Computed values

CuGeNO(010) in Pmc2_1, 13.5 Å thick film | r2SCAN+D3(BJ) | EA: 4.74 eV
Al8W3 in C2/m | r²SCAN | average volume per atom: 14.9 Å³ per atom